Task: estimate the PBEsol result for MgCdNF (No. 156) (+3% (0001) biaxial strain).
Answer: a-axis length 3.615 angstrom, cell length c 5.531 angstrom, density 4.503 g/cm^3, average nearest-neighbour interatomic distance 2.043 angstrom, shortest F–X distance (X in the first shell) 2.013 angstrom and first-shell F bond distance (max.) 2.013 angstrom

Experimentally, HfC (Fm-3m) has a = 4.641 Å and a density of 12.52 g/cm³ (NaCl type, X-ray).
Task: estimate the PBEsol result for B1 hafnium(IV) carbide.
Answer: a-axis length 4.605 angstrom, density 12.96 g/cm^3, average nearest-neighbour interatomic distance 2.302 angstrom, shortest Hf–X distance (X in the first shell) 2.302 angstrom and first-shell Hf bond distance (max.) 2.302 angstrom

Q: What does PBE+U give for RbKMn2F10 (No. 26)?
A: The a-axis length is 5.423 angstrom, the cell length b is 7.814 angstrom and the cell length c is 10.58 angstrom.

Task: estimate the LDA result for Zr3GeO8 (P4/mmm) (at 4.5 GPa).
Answer: a-axis length 3.481 angstrom, cell length c 9.859 angstrom, density 6.593 g/cm^3, average nearest-neighbour interatomic distance 2.123 angstrom and average nearest-neighbor distance at the 8-coordinate Ge site 2.096 angstrom

Q: What does PBEsol give for GeSiO4 (No. 82) (+1% uniaxial deformation along [001])?
A: The a-axis length is 4.971 angstrom, the cell length c is 7.523 angstrom, the density is 2.942 g/cm^3, the average nearest-neighbour interatomic distance is 1.650 angstrom, the shortest Si–X distance (X in the first shell) is 1.631 angstrom and the first-shell Si bond distance (max.) is 1.631 angstrom.

Measurements on unstrained GaN (wurtzite, P63mc) find a = 3.19, c = 5.189 Å (298 K) and a density of 6.1 g/cm³ (300 K).
Q: What does PBEsol give for gallium mononitride (+3% (0001) biaxial strain)?
A: The a-axis length is 3.277 angstrom, the cell length c is 5.110 angstrom, the density is 5.851 g/cm^3, the average nearest-neighbour interatomic distance is 1.960 angstrom, the shortest Ga–X distance (X in the first shell) is 1.960 angstrom and the first-shell Ga bond distance (max.) is 1.983 angstrom.

Q: What does PBEsol give for TaMoCo6 (No. 187) (under 2.5 GPa pressure)?
A: The a-axis length is 5.051 angstrom, the cell length c is 4.047 angstrom, the density is 11.71 g/cm^3, the average nearest-neighbour interatomic distance is 2.444 angstrom and the average nearest-neighbor distance at the 12-coordinate Ta site is 2.534 angstrom.

Task: estimate the PBEsol result for LaScSi2O7 (No. 5).
Answer: a-axis length 6.916 angstrom, cell length b 8.778 angstrom, cell length c 4.674 angstrom, density 4.187 g/cm^3, average nearest-neighbour interatomic distance 1.738 angstrom and β angle of the conventional unit cell 100.3 deg

Q: What does r2SCAN give for BiSb3Se2Te4 (No. 44) (under 0.5 GPa pressure)?
A: The a-axis length is 4.244 angstrom, the cell length b is 6.365 angstrom, the cell length c is 22.41 angstrom, the density is 6.818 g/cm^3, the average nearest-neighbour interatomic distance is 3.000 angstrom and the shortest Se–X distance (X in the first shell) is 2.968 angstrom.

Task: estimate the PBEsol result for TaNb3Se6 (No. 6) (+2% (001) biaxial strain).
Answer: a-axis length 6.637 angstrom, cell length b 3.440 angstrom, cell length c 9.011 angstrom, density 7.772 g/cm^3, average nearest-neighbour interatomic distance 2.569 angstrom and shortest Nb–X distance (X in the first shell) 2.514 angstrom

Task: estimate the r2SCAN result for TiNbAlC (P-3m1) (-3% uniaxial strain along [0001]).
Answer: a-axis length 3.097 angstrom, cell length c 26.92 angstrom, density 5.341 g/cm^3, average nearest-neighbour interatomic distance 2.307 angstrom, shortest C–X distance (X in the first shell) 2.103 angstrom and first-shell C bond distance (max.) 2.193 angstrom

Measurements on V2O3 (R-3c) find a density of 4.87 g/cm³ (293 K).
Task: estimate the PBEsol result for divanadium trioxide (No. 166).
Answer: a-axis length 6.024 angstrom, cell length c 8.698 angstrom, density 2.732 g/cm^3, average nearest-neighbour interatomic distance 1.763 angstrom, shortest V–X distance (X in the first shell) 1.763 angstrom and first-shell V bond distance (max.) 1.763 angstrom